First-principles data

According to DFT-PBEsol, Cu₂SiO₄ (I4₁/amd) (-0.75% uniaxial deformation along [001]) has a net spin moment of 0.26 Bohr magnetons per atom.
According to PBEsol+U, a two-dimensional structure of MnBi₂S₄ (+1% equibiaxial in-plane strain) has a net spin moment of 0.71 Bohr magnetons per atom.
According to DFT-PBEsol, KCr₃O₈ (C2/m) (+1% uniaxial deformation along [001]) has a net spin moment of 0.25 Bohr magnetons per atom.
At the DFT (LDA) level, ScFeGe (P6̄2m) ((101̄0) in-plane biaxial strain of -1%) shows a net spin moment of 0.49 Bohr magnetons per atom.
According to DFT-PBE, MnNbO₄ (Cmmm) (remark: not the ground state) has a net spin moment of 0.67 Bohr magnetons per atom.
According to WC, CoPt₂Cu₂ (R3m) has a net spin moment of 0.39 Bohr magnetons per atom.
According to PBE+U, LiFe₂Al₃O₈ (R3m) has a net spin moment of 0.00 Bohr magnetons per atom.
According to DFT (r2SCAN), Na₂MnGe₂O₆ (Fdd2) has a net spin moment of 0.45 Bohr magnetons per atom.
At the PBE+U level, Sr₂GdBiO₆ (P2₁/c) shows a net spin moment of 0.70 Bohr magnetons per atom.
According to vdW-DF-cx, WVSe₄ (P6̄m2) (ε = -2.25% along [11̄00], all other strain components zero) has a net spin moment of 0.14 Bohr magnetons per atom.
At the PBE+D3(BJ) level, MoVS₄ (P6̄m2) ((0001) biaxial strain, ε∥ = +3%, ε⊥ = 0) shows a net spin moment of 0.13 Bohr magnetons per atom.
At the DFT (r2SCAN) level, CoP₂O₆ (C2/c) shows a net spin moment of 0.33 Bohr magnetons per atom.
At the DFT-PBE level, a two-dimensional structure of VZrSe₄ (+2.4% equibiaxial in-plane strain) shows a net spin moment of 0.18 Bohr magnetons per atom.
According to revPBE, FeNiF₄ (Cmmm) has a net spin moment of 0.40 Bohr magnetons per atom.
At the DFT-PBEsol level, MnFeCoNi₉ (Amm2) shows a net spin moment of 1.13 Bohr magnetons per atom.
Measurements on unstrained Co (close-packed cubic, Fm-3m) find a saturation moment per atom of 1.7 μB. At the WC level, face-centered cubic Co (+1.5% uniaxial deformation along [111]) shows a net spin moment of 1.67 Bohr magnetons per atom.
At the DFT-PBEsol level, a sheet of CrGaS2Cl2 (on the lattice of CrGaS2Br2) shows a net spin moment of 0.50 Bohr magnetons per atom.
According to vdW-DF, MnSe (R-3m) (+1% biaxial strain in the (0001) plane) has a net spin moment of 0.00 Bohr magnetons per atom.
At the WC level, TiIrAl₂ (I4/mmm) shows a net spin moment of 0.33 Bohr magnetons per atom.
At the DFT (LDA) level, VReSe4 (P-6m2) (at 6 GPa) shows a net spin moment of 0.00 Bohr magnetons per atom.
According to PBE+U, CuFeSe₂O₈ (C2/m) has a net spin moment of 0.00 Bohr magnetons per atom.
According to DFT-PBE, MnFe2 (Cmmm) (+0.5% biaxial strain in the (001) plane) has a net spin moment of 1.76 Bohr magnetons per atom.
At the DFT (LDA) level, NiIr (Fd3̄m) shows a net spin moment of 0.44 Bohr magnetons per atom.
At the DFT (r2SCAN) level, Eu3PBi (P-6m2) shows a net spin moment of 4.20 Bohr magnetons per atom.